Calculated properties

r²SCAN gives C on an interstitial site of the Al-terminated θ-CuAl2(001) / Ta-terminated WC-type TaN(0001) coincidence interface (most stable site, one solute atom per 1.08 nm², matched at 3:15 surface cells, rotated by 15°, TaN strained by 0.1% and -3.7%) (remark: an idealized interface, with no sites tried inside the TaN) a d_min(C-Al) at the C solute of 1.99 angstrom, a C solute charge from Bader analysis of -3.13 e and a V_Voronoi of the C solute of 10.7 Å^3.